Crystal  Space group  System  Theory  Remark  Electron affinity [eV]
ordered BaTe0.2Se0.8(010) surface  Immm  Ba5TeSe4-terminated, with Ba5TeSe4 beneath, from the bulk band edges  HSE06 hybrid DFT  -  2.21
BaGe2  Pnma  (001) surface, ending in Ba over 2 Ge, from the bulk band edges  HSE06 hybrid DFT  -  2.08
Sr(OH)2(001) surface  Pnma  OH-terminated, with H, O and Sr beneath, from the bulk band edges  HSE06 hybrid DFT  -  1.15
B6P(10-11) surface  R-3m  P-terminated, with B beneath, from the bulk band edges  r2SCAN meta-GGA  -  4.13
C3H5LiO4(010) surface  P21/c  H-terminated, with O beneath, from the bulk band edges  HSE06 hybrid DFT  -  0.60
Ba3LaInO6(10-11) surface  R-3c  terminated by a half layer of BaLa, with O beneath, from the bulk band edges  HSE06 hybrid DFT  -  -0.75
Ba2InAlO5(0001) surface  P63/mmc  Al-terminated, with 3 O beneath, from the bulk band edges  r2SCAN meta-GGA  -  2.23
SrAlB3O7(010) surface  Cmme  SrO-terminated, with B beneath, from the bulk band edges  HSE06 hybrid DFT  -  -1.92
SiSeS(001) surface  C2/m  Se-terminated, with S beneath, from the bulk band edges  r²SCAN+rVV10  -  3.48
Ca3Si8P14(100) surface  P21/c  P-terminated, with P, P and 2 Si beneath, from the bulk band edges  r2SCAN meta-GGA  -  4.12
Ba3ZrSn2O9(01-11) surface  P-3m1  Ba3O3-terminated, with ZrSn2O6 beneath, from the bulk band edges  r2SCAN meta-GGA  -  0.53
WSeS(0001) surface  P-3m1  S-terminated, with W, S and Se beneath, from the bulk band edges  r²SCAN+rVV10  -  4.36
YTi2O5  Pmmn  (111) surface, ending in O over O, O and TiO, from the bulk band edges  HSE06 hybrid DFT  -  2.59
BiGaAl2O6  C2/c  (110) surface, ending in O over Bi, from the bulk band edges  HSE06 hybrid DFT  -  2.75
AgHg2GaS4(110) surface  I-42m  terminated by a half layer of Hg, with S beneath, from the bulk band edges  r2SCAN meta-GGA  -  5.50
BiCo2BP2O10  P21/m  (010) surface, ending in half a plane of O over half a plane of O, P, Co, O, O, BiBO2, O, O, Co, P and 2 O, from the bulk band edges  r²SCAN+U  -  5.27
CuMg2GaS4(001) surface  I-42m  terminated by a half layer of CuGa, with 2 S beneath, from the bulk band edges  HSE06 hybrid DFT  -  3.36
tetragonal SrZrO3(001) surface  I4/mcm  ZrO2-terminated, with SrO beneath, from the bulk band edges  HSE06 hybrid DFT  -  0.88
Nd3CuSnS7  P63  (11-20) surface, ending in Nd over half a plane of Nd and 2 S, from the bulk band edges  HSE06 hybrid DFT  4f levels left out  1.79
Sr3Al2P4(110) surface  C2/c  AlP-terminated, with Sr beneath, from the bulk band edges  HSE06 hybrid DFT  -  2.10
ordered ZnSnSb1.5P0.5(001) surface  C2  terminated by a half layer of Sb, with Zn beneath, from the bulk band edges  HSE06 hybrid DFT  -  4.02
Cu2CdSnTe3S(11-1) surface  Cm  Cu-terminated, with Te beneath, from the bulk band edges  HSE06 hybrid DFT  -  4.92
LiZn(SO4)F  Pnma  (100) surface, ending in O over ZnSO2, from the bulk band edges  HSE06 hybrid DFT  -  2.70
Ba5Si2N6(001) surface  P212121  Ba-terminated, with BaN beneath, from the bulk band edges  r2SCAN meta-GGA  The ionisation energy lies outside the usual range, so it may be wrong  -0.58